[binary-encounter-Bethe (BEB) theory on Hartree-Fock orbitals with an ωB97M-V threshold] gaseous LaCp2(SiH3), name: bis(cyclopentadienyl)(silyl)lanthanum (remark: not checked against measurements): electron-impact ionization rate coefficient (Maxwellian electrons, kT = 2 eV) = 2.3e-15 m³/s, electron-impact ionization rate coefficient (Maxwellian electrons, kT = 3 eV) = 1.3e-14 m³/s, electron-impact ionization rate coefficient (Maxwellian electrons, kT = 5 eV) = 6.2e-14 m³/s, electron-impact ionization rate coefficient (Maxwellian electrons, kT = 10 eV) = 2.6e-13 m³/s
[binary-encounter-Bethe (BEB) theory on G0W0 levels//ωB97X-D3(BJ)] gaseous GaH(NMe2), name: (dimethylamido)hydridogallium (remark: not checked against measurements): electron-impact ionization rate coefficient (Maxwellian electrons, kT = 2 eV) = 6.4e-16 m³/s, electron-impact ionization rate coefficient (Maxwellian electrons, kT = 3 eV) = 3.9e-15 m³/s, electron-impact ionization rate coefficient (Maxwellian electrons, kT = 5 eV) = 2e-14 m³/s, electron-impact ionization rate coefficient (Maxwellian electrons, kT = 10 eV) = 9.4e-14 m³/s
[binary-encounter-Bethe (BEB) theory on G0W0 levels//ωB97X-D3(BJ)] gaseous B2H6, name: diborane (remark: not checked against measurements): electron-impact ionization rate coefficient (Maxwellian electrons, kT = 2 eV) = 6.2e-17 m³/s, electron-impact ionization rate coefficient (Maxwellian electrons, kT = 3 eV) = 7.7e-16 m³/s, electron-impact ionization rate coefficient (Maxwellian electrons, kT = 5 eV) = 6.6e-15 m³/s, electron-impact ionization rate coefficient (Maxwellian electrons, kT = 10 eV) = 4e-14 m³/s
[binary-encounter-Bethe (BEB) theory on G0W0 levels//ωB97X-D3(BJ)] gaseous AlCl2(NHtBu), name: (tert-butylamido)dichloroaluminium (remark: not checked against measurements): electron-impact ionization rate coefficient (Maxwellian electrons, kT = 2 eV) = 4.1e-16 m³/s, electron-impact ionization rate coefficient (Maxwellian electrons, kT = 3 eV) = 3.9e-15 m³/s, electron-impact ionization rate coefficient (Maxwellian electrons, kT = 5 eV) = 2.9e-14 m³/s, electron-impact ionization rate coefficient (Maxwellian electrons, kT = 10 eV) = 1.6e-13 m³/s
[binary-encounter-Bethe (BEB) theory on G0W0 levels//ωB97X-D3(BJ)] gaseous SeHMe, name: hydrido(methyl)selenium (remark: not checked against measurements): electron-impact ionization rate coefficient (Maxwellian electrons, kT = 2 eV) = 4e-16 m³/s, electron-impact ionization rate coefficient (Maxwellian electrons, kT = 3 eV) = 2.7e-15 m³/s, electron-impact ionization rate coefficient (Maxwellian electrons, kT = 5 eV) = 1.5e-14 m³/s, electron-impact ionization rate coefficient (Maxwellian electrons, kT = 10 eV) = 6.7e-14 m³/s
[binary-encounter-Bethe (BEB) theory on G0W0 levels//ωB97X-D3(BJ)] gaseous AuMe(CO), name: carbonyl(methyl)gold (remark: not checked against measurements): electron-impact ionization rate coefficient (Maxwellian electrons, kT = 2 eV) = 3.4e-16 m³/s, electron-impact ionization rate coefficient (Maxwellian electrons, kT = 3 eV) = 2.8e-15 m³/s, electron-impact ionization rate coefficient (Maxwellian electrons, kT = 5 eV) = 1.8e-14 m³/s, electron-impact ionization rate coefficient (Maxwellian electrons, kT = 10 eV) = 8.9e-14 m³/s
[binary-encounter-Bethe (BEB) theory on G0W0 levels//ωB97X-D3(BJ)] gaseous Pt(CO)2(PF3), name: dicarbonyl(trifluorophosphine)platinum (remark: not checked against measurements): electron-impact ionization rate coefficient (Maxwellian electrons, kT = 2 eV) = 4.6e-16 m³/s, electron-impact ionization rate coefficient (Maxwellian electrons, kT = 3 eV) = 3.4e-15 m³/s, electron-impact ionization rate coefficient (Maxwellian electrons, kT = 5 eV) = 2.1e-14 m³/s, electron-impact ionization rate coefficient (Maxwellian electrons, kT = 10 eV) = 1.1e-13 m³/s
[binary-encounter-Bethe (BEB) theory on G0W0 levels//ωB97X-D3(BJ)] gaseous SnMe3(OPh), name: trimethyl(phenoxo)tin (remark: not checked against measurements): electron-impact ionization rate coefficient (Maxwellian electrons, kT = 2 eV) = 1.1e-15 m³/s, electron-impact ionization rate coefficient (Maxwellian electrons, kT = 3 eV) = 7.4e-15 m³/s, electron-impact ionization rate coefficient (Maxwellian electrons, kT = 5 eV) = 4.4e-14 m³/s, electron-impact ionization rate coefficient (Maxwellian electrons, kT = 10 eV) = 2.1e-13 m³/s